Compound; Symmetry; Functional; Atomic volume [Å3/atom]
Hg2Zn4Se3Te3; P3m1; DFT (PBEsol); 27
Ti2CSn MAX phase; P63/mmc; PET-MAD-S 1.6 (machine-learned potential); 15